r2SCAN+rVV10 predicts that Sc5SiTe4 (I4/m) (remark: the magnetic order is undecided) has a max. atomic moment of 0.10 Bohr magnetons, a magnetization of 0.03 T, an abs(P(E<sub>F</sub>)) of 7 % and an energy change from FM to the most stable non-FM ordering of 3 meV per magnetic atom.

DFT-r2SCAN gives NdFe₂P₂ (#139) (remark: 4f moments left out) a net magnetization of 0.0 μB/atom.